Simulation summary

| Formula | Symmetry | Theory | Intraband plasma frequency [eV] | rms band velocity at the Fermi level [×10⁵ m/s] | ρλ [×10⁻¹⁶ Ω m²] | Lowest Drude plasma frequency [eV] | Largest principal plasma frequency [eV] | ρλ product along the best axis [×10⁻¹⁶ Ω m²] |
|---|---|---|---|---|---|---|---|---|
| In3NbPd12 | P4/mmm | r²SCAN | 3.33 | 4.48 | 22.5 | 2.02 | 3.82 | 17.7 |
| ordered PtCd0.5Zn0.5 | P4/mmm | r²SCAN | 7.19 | 11.6 | 11.6 | 6.77 | 7.96 | 9.72 |